r2SCAN run on amorphous InGaZnO4, Ga atom (bonded to 4 O; 3.67 Å from the defect) at interstitial H (charge -1; as a hydroxyl; nearest metals Zn at 2.4 Å, Zn at 2.5 Å, In at 2.6 Å, Zn at 3.0 Å and Ga at 3.4 Å) (remark: not checked against measurements; a learned potential made the glass; metals trap two of the electrons, and in HSE06 such forms are almost never as stable as charge +1; without the cell's charged background, about 0.2 eV higher per unit of positive charge; with the core hole its sign may differ) finished: ΔE_B(Ga 1s, initial state) with respect to the pristine-film Ga average = 0.29 eV, Ga 1s binding energy shift in the initial-state approximation, relative to the same atom without the defect = 0.23 eV